First-principles data

According to r2SCAN, a Zn atom (bonded to 4 O; to 5 O without the defect; 3.38 Å from the defect) at interstitial H (charge -1; as H on metal; nearest metals Zn at 1.7 Å, Zn at 1.7 Å, Ga at 2.9 Å, Zn at 3.1 Å and Ga at 3.4 Å) in amorphous In-Ga-Zn oxide (In:Ga:Zn = 1:3:6) (remark: not checked against measurements; a learned potential made the glass; usually not the lowest form at this charge; without the cell's charged background, about 0.2 eV higher per unit of positive charge; with the core hole its sign may differ) has an initial-state chemical shift of the Zn 1s binding energy from its mean in the defect-free film of -0.41 eV and an initial-state chemical shift of the Zn 1s XPS binding energy from the same atom's defect-free value of 0.07 eV.
According to HISS, the Ca vacancy (V_Ca) in fluorite calcium fluoride (net spin 1 μB at charge +1 and 0 μB at charge 0) (remark: one vibration describes it poorly; from an extrapolated curve; such values missed their lab check) has a Huang–Rhys factor S for relaxation in charge state +1 from the geometry of charge state 0 of 48.
At the LAK with a full core hole on r2SCAN geometries level, an O atom (neighbours Zn at 2.02 Å (which has 4 O), In at 2.12 Å (5 O), Zn at 2.16 Å (5 O), In at 2.19 Å (4 O); 2.85 Å from the defect) at an O vacancy (charge 0; the missing O was bonded to 2 In and 1 Zn; nearest metals Zn at 1.6 Å, In at 1.7 Å, In at 1.8 Å, In at 3.3 Å and Zn at 3.6 Å) in amorphous InZnO_x (In/Zn = 1/2) (1 eV broadening, energy scale calibrated to ZnO's measured peak) (remark: not checked against measurements; a learned potential made the glass) shows an O K-edge absorption intensity at the top of peak 1 of 5 (as a cross section) of 0.61 Mb, a X-ray absorption cross-section σ at the 2nd of 5 O K-edge peaks of 0.95 Mb, an O K-edge XANES peak cross-section (peak 3 of 5) of 0.71 Mb, an O K-edge absorption cross section at the 4th of 5 peaks of 0.48 Mb and an O K-edge absorption cross section at the 5th of 5 peaks of 0.44 Mb.
According to r2SCAN-D4/SMD//B3LYP-D4 with no outer waters, the complex formation equilibrium [Fe(H2O)6]³⁺ + C4H2O4²⁻ ⇄ [Fe(C4H2O4)(H2O)4]⁺ + 2 H2O in aqueous medium (ligand, in any protonation state: maleate) (remark: the same calculation in ωB97M-V/SMD missed its lab check; the method's mean absolute error on like measurements is 10.1 log units) has a lg K for complex formation at 25 °C of 26.5.
According to r2SCAN ΔSCF, a Zn atom (neighbours O at 1.87, 1.95, 1.97 and 2.45 Å; nearest metal Zn at 2.74 Å; 2.5 Å from the defect) at an O vacancy (charge +2; the missing O was bonded to 4 Zn; nearest metals Zn at 2.3 Å, Zn at 2.5 Å, Zn at 2.7 Å, Zn at 2.7 Å and Ga at 3.3 Å) in amorphous Ga-Zn oxide (Ga:Zn = 1:1) (remark: not checked against measurements; a learned potential made the glass; without the cell's charged background, about 0.2 eV higher per unit of positive charge) has a Zn 2p binding energy relative to the average for zinc in the defect-free film of 0.65 eV.
According to ωB97X-D3(BJ), the gas-phase protolysis SnClF3 + HF → SnF4 + HCl has a Sn-F bond length in the first product (bond formed by the reaction) of 1.88 Å, a Mayer bond index for the Sn-F bond formed in the first product of 0.91, a Hirshfeld atomic charge of tin in product 1 of 0.98 e, a d(H–Cl) of the new bond in the second product of 1.28 Å and a MBO(H–Cl) for the new bond in the second product of 0.99.
According to HSE06, a W-for-Hf substitution (W_Hf) in o-hafnium oxide [#29] (charge -2, spin 1, about C1 symmetry, nucleus: Hf with 7 O at 2.08 to 2.27 Å, 3.78 Å from the atom with the most spin) (remark: hardly checked against measurements for such a metal; this charge is never the stable one; the electron may be partly the host's own; the isotropic part lacks core polarization) has a ¹⁷⁷Hf HFC principal value Aii (lowest in magnitude) of 5.16 MHz, a hafnium-177 hyperfine interaction tensor eigenvalue with the middle absolute value of 5.31 MHz and a largest-magnitude principal value of the ¹⁷⁷Hf hyperfine tensor of 6.39 MHz.
According to HSE06, a vacancy of P next to interstitial H in zinc-blende InP [F-43m] (charge +1, spin 1/2, about Cs symmetry, nucleus: In with 4 P at 2.55 to 2.56 Å, 4.23 Å from the atom with the most spin, mean of 2 alike) (remark: this charge is never the stable one) has a Voronoi atomic spin population ρ of 0.019 electrons, a net s-electron spin within the atom's projector augmented-wave sphere of 0.006 electrons, a p contribution to the site's PAW-sphere spin magnetisation of 0.011 electrons and a d-projected spin magnetization within the atom's PAW sphere of 0.004 electrons.
According to r2SCAN, platinum dialuminide [#225] (fluorite-type structure, under a constant hydrostatic pressure of 8 GPa, in tension along [111], other stresses relaxed, stress and strain counted from the hydrostatic state) (remark: past the first instability in r2SCAN) has a strain perpendicular to both the pulling direction and [1-10] at 22.5% axial extension of -7.8 %, a strain perpendicular to both the pulling direction and [1-10] at 25% axial extension of -8.3 %, a strain perpendicular to both the pulling direction and [1-10] at 27.5% axial extension of -8.8 %, a strain perpendicular to both the pulling direction and [1-10] at 30% axial extension of -9.3 %, a strain perpendicular to both the pulling direction and [1-10] at 32.5% axial extension of -9.7 % and a strain perpendicular to both the pulling direction and [1-10] at 35% axial extension of -10.2 %.
According to r2SCAN+rVV10, a Pca2_1 Hf0.5Zr0.5O2(111) ferroelectric capacitor with Rh(111) electrodes under short-circuit boundary conditions (6 cation planes thick, ordered alloy, fcc Rh strained to fit the film, abrupt single-domain model, polarization counted from cubic fluorite, with 1/2 O removed and 1/2 N added for each outermost cation at its top interface, polarized toward the top interface, at the interface that the polarization points toward) (remark: not checked against measurements) has an interplanar distance from the film's interfacial cation layer to the nearest electrode plane of 2.54 Å, a buckling of the first electrode layer of 0.14 Å, a net charge of the nearer electrode half by Bader partitioning, normalised to interface area of -0.25 e/nm², an average Bader charge of the film's outermost N atoms of -1.25 e, an average Bader charge of the film's outermost O atoms of -1.28 e and a signed distance from the film's outermost cation plane to its outermost nitrogen atom (outward positive) of 1.26 Å.
According to HSE06 on r2SCAN geometries, an O atom (bonded to 1 In, 1 Ga and 1 Zn; 3.39 Å from the defect) at an O vacancy with one H 3.0 Å away (charge -1; as H on metal; the missing O was bonded to 2 Ga and 1 Zn; the metals nearest to the vacant site are Zn at 1.8 Å, In at 2.0 Å, In at 2.5 Å, Ga at 3.3 Å and Ga at 3.5 Å) in amorphous 2:3:1 indium-gallium-zinc oxide (remark: such values missed their lab check; a learned potential made the glass; metals trap two of the electrons, and in HSE06 such forms are almost never as stable as charge +1; includes a lasting rearrangement of the glass) has a NQCC C_Q for ¹⁷O of 5.15 MHz.
At the r2SCAN+rVV10 level, the reaction GaCl2* → GaCl* + Cl* (decomposition of an adsorbed fragment; the group's Cl moves to a surface In atom that is three or more bonds from its site, and its Ga atom bonds to a surface N atom that is two bonds from its site) at two bonded surface atoms (In-H and N-GaCl2) on otherwise unpassivated InN(10-10) surface (1.61 nm² cell) (remark: the surface rearranged as it relaxed) shows a Cl–In distance for the bond formed in the reaction, in the product of 2.76 Å and a Ga–N distance for the bond formed in the reaction, in the product of 2.03 Å.
According to LAK on r2SCAN geometries, an In atom (bonded to 6 O; 3.84 Å from the defect) at an O vacancy (charge +2; the missing O was bonded to 2 In and 1 Ga; nearest metals In at 2.3 Å, Ga at 2.6 Å, In at 2.8 Å, Zn at 3.0 Å and In at 3.8 Å) in amorphous 4:1:1 indium-gallium-zinc oxide (remark: such values missed their lab check, which had only other elements; a learned potential made the glass; the sign means little, as η is near 1) has a ¹¹⁵In quadrupolar coupling constant C_Q of -133 MHz.
At the binary-encounter-Bethe (BEB) theory on G0W0 levels//ωB97X-D3(BJ) level, gaseous Al(O)Me (name: methyloxoaluminium) (remark: not checked against measurements) shows a total electron impact ionisation cross-section at 10 eV of 0.0639 Å², a total electron impact ionisation cross-section at 12 eV of 0.620 Å², a total electron impact ionisation cross-section at 15 eV of 1.59 Å², a total electron impact ionisation cross-section at 20 eV of 3.47 Å², a total electron impact ionisation cross-section at 30 eV of 5.98 Å² and a total electron impact ionisation cross-section at 50 eV of 7.95 Å².
At the r2SCAN level, Hf0.25Zr0.75O2 (Pca2₁) doped with Si at 6.25% of the cation sublattice (stress-free, one quasi-random Zr23Hf7Si2O64 cell) (remark: not checked against measurements; a more distorted form of the stress-free polar phase is lower) shows a calculated E_gap (counting any defect levels) of 4.44 eV.
According to detailed balance with unit sticking on r2SCAN+rVV10//rev-vdW-DF2, HI on Al/Cu-terminated θ-CuAl2(101) (remark: the same calculation in rev-vdW-DF2 missed its lab check on binding energies; some starts fell apart, so it may be short-lived) has a log10 of the rate constant for desorption in s⁻¹ at 200 °C of 11.8, a log10 of the rate constant for desorption in s⁻¹ at 300 °C of 12.1 and a log10 of the rate constant for desorption in s⁻¹ at 400 °C of 12.4.